When a substitutional sulfur atom in Ge (net magnetization 0 μB (q = +2), 1 μB (q = +1)) is calculated with r²SCAN (remark: such energies were too low in their lab check), the vertical emission energy for radiative capture of an electron by the defect in charge state +2 is 0.40 eV and the E_abs for electron photoemission to the conduction band from q = +1 (vertical) is 0.44 eV. When a vacant nitrogen site in beta-N4Si3 (nitrogen site having 3 silicon neighbours, mean distance 1.74 Å, excess of spin-up over spin-down worth 0 μB at charge -1 and 1 μB at charge -2, charge -2 relaxed to a metastable form) is calculated with DD-r2SCAN (remark: such values missed their lab check), the vertical emission energy for radiative capture of an electron by the defect in charge state -1 is 0.50 eV, the E_abs for electron photoemission to the conduction band from q = -2 (vertical) is 2.28 eV, the vertical emission energy for radiative capture of a hole by the defect in charge state -2 is 4.67 eV and the vertical optical transition energy for hole ionization at q = -1 is 6.45 eV. We ran r²SCAN on sulfur at the oxygen position in monoclinic HfO2 (P2_1/c, no. 14) (3-fold Hf-coordinated O site, mean distance 2.08 Å, total magnetic moment 0 μB for q = +8 and 1 μB for q = +7) (remark: it has rearranged away from the named sites; the same atoms are lower as another defect; one charge is never the lowest (negative U); an unsure charge correction; such energies were too low in their lab check) and found that its vertical emission energy for radiative capture of an electron by the defect in charge state +8 is 1.48 eV. We ran HISS on sulfur at the oxygen position in monoclinic O2Zr (oxygen site having 3 zirconium neighbours, mean distance 2.09 Å, excess of spin-up over spin-down worth 1 μB at charge +3 and 0 μB at charge +2, charge +2 relaxed to a metastable form) (remark: it has rearranged away from the named sites; one charge is never the lowest (negative U); such values missed their lab check) and found that its vertical emission energy for radiative capture of an electron by the defect in charge state +3 is 3.46 eV and its E_abs for electron photoemission to the conduction band from q = +2 (vertical) is 5.77 eV. We ran HSE06 on a lithium interstitial next to a substitutional zinc atom in Si (net magnetization 1 μB (q = 0), 0 μB (q = -1)) (remark: such energies were too low in their lab check) and found that its vertical emission energy for radiative capture of an electron by the defect in charge state 0 is 0.76 eV and its vertical optical transition energy for hole ionization at q = 0 is 0.38 eV. When tin at the silicon position in α-quartz O2Si (P3_221, no. 154) (net magnetization 0 μB (q = 0), 1 μB (q = -1)) is calculated with HISS (remark: the same atoms are lower as another defect; such values missed their lab check), the vertical emission energy for radiative capture of an electron by the defect in charge state 0 is 0.08 eV, the E_abs for electron photoemission to the conduction band from q = -1 (vertical) is 4.13 eV, the vertical emission energy for radiative capture of a hole by the defect in charge state -1 is 4.84 eV and the vertical optical transition energy for hole ionization at q = 0 is 8.89 eV. We ran DD-r2SCAN on a silicon interstitial in zinc-blende Si0.5Ge0.5 (F-43m, no. 216) (ordered-alloy cell, N↑ − N↓ equivalent to 1 μB with defect charge +1 and 0 μB with defect charge 0) (remark: one charge is never the lowest (negative U); such values missed their lab check) and found that its vertical emission energy for radiative capture of an electron by the defect in charge state +1 is 0.57 eV and its vertical optical transition energy for hole ionization at q = +1 is 0.53 eV. When a vacant zirconium site in ordered Hf0.5Zr0.5O2 (Pc, no. 7) (net spin moment: 1 μB for charge -3, 0 μB for charge -4, metastable defect configuration for charge -4) is calculated with HSE06 (remark: one charge is never the lowest (negative U); the host also self-traps holes; such energies were too low in their lab check), the vertical emission energy for radiative capture of a hole by the defect in charge state -4 is 0.45 eV and the vertical optical transition energy for hole ionization at q = -3 is 3.53 eV. We ran r²SCAN on a titanium interstitial in 4H-CSi (net magnetization 2 μB (q = +2), 3 μB (q = +1)) (remark: such energies were too low in their lab check) and found that its vertical emission energy for radiative capture of an electron by the defect in charge state +2 is 0.80 eV, its E_abs for electron photoemission to the conduction band from q = +1 (vertical) is 1.46 eV, its vertical emission energy for radiative capture of a hole by the defect in charge state +1 is 1.14 eV and its vertical optical transition energy for hole ionization at q = +2 is 1.80 eV. We ran r²SCAN on an iridium interstitial in sapphire (Al2O3) (net spin moment: 1 μB for charge 0, 0 μB for charge -1, metastable defect configuration for charge 0) (remark: one charge is never the lowest (negative U); such energies were too low in their lab check) and found that its vertical emission energy for radiative capture of an electron by the defect in charge state 0 is 1.31 eV, its E_abs for electron photoemission to the conduction band from q = -1 (vertical) is 4.53 eV, its vertical emission energy for radiative capture of a hole by the defect in charge state -1 is 2.62 eV and its vertical optical transition energy for hole ionization at q = 0 is 5.84 eV. When molybdenum at the gallium position in GaN (net magnetization 0 μB (q = +3), 1 μB (q = +2)) is calculated with HISS (remark: such values missed their lab check), the vertical emission energy for radiative capture of an electron by the defect in charge state +3 is 2.36 eV, the E_abs for electron photoemission to the conduction band from q = +2 (vertical) is 3.80 eV, the vertical emission energy for radiative capture of a hole by the defect in charge state +2 is 0.26 eV and the vertical optical transition energy for hole ionization at q = +3 is 1.69 eV. When selenium at the oxygen position in GaInO4Zn (P2/m, no. 10) (ordered cation arrangement, at the O site with 2 Ga and 2 Zn nearest neighbours, mean distance 2.03 Å, net magnetization 1 μB in charge state +1 and 0 μB in charge state 0, metastable structure in charge state 0) is calculated with HISS (remark: one charge is never the lowest (negative U); such values missed their lab check), the vertical emission energy for radiative capture of an electron by the defect in charge state +1 is 1.48 eV, the E_abs for electron photoemission to the conduction band from q = 0 (vertical) is 3.22 eV, the vertical emission energy for radiative capture of a hole by the defect in charge state 0 is 0.82 eV and the vertical optical transition energy for hole ionization at q = +1 is 2.57 eV. We ran r²SCAN on lithium at the gallium position in beta-Ga2O3 (4-fold O-coordinated Ga site, mean distance 1.84 Å, total magnetic moment 2 μB for q = 0 and 1 μB for q = -1) (remark: such energies were too low in their lab check) and found that its vertical emission energy for radiative capture of an electron by the defect in charge state 0 is 1.58 eV. We ran DD-r2SCAN on phosphorus at the oxygen position in MgO (net magnetization 0 μB (q = +3), 1 μB (q = +2)) (remark: it has rearranged away from the named sites; a lower electronic state was found; one charge is never the lowest (negative U); such values missed their lab check) and found that its vertical emission energy for radiative capture of an electron by the defect in charge state +3 is 1.95 eV, its E_abs for electron photoemission to the conduction band from q = +2 (vertical) is 8.40 eV, its vertical emission energy for radiative capture of a hole by the defect in charge state +2 is 0.22 eV and its vertical optical transition energy for hole ionization at q = +3 is 6.67 eV. When a substitutional ruthenium atom in C (Fd-3m, no. 227) (net magnetization 1 μB (q = +1), 0 μB (q = 0)) is calculated with DD-r2SCAN (remark: such values missed their lab check), the vertical emission energy for radiative capture of an electron by the defect in charge state +1 is 5.30 eV, the E_abs for electron photoemission to the conduction band from q = 0 (vertical) is 5.41 eV, the vertical emission energy for radiative capture of a hole by the defect in charge state 0 is 0.17 eV and the vertical optical transition energy for hole ionization at q = +1 is 0.29 eV.